formula  symmetry  theory  result
PtCu₂Al  P4/mmm  vdW-DF3-opt2  density of states within about 0.4 eV of the Fermi level 0.367 states/eV per atom
Ti5PdSb2  I4/mcm  r2SCAN  lattice constant a 10.45 Å; lattice constant c 5.204 Å; density 6.883 g/cm³; mean distance to the nearest neighbour 2.705 Å; shortest distance between two atoms 2.602 Å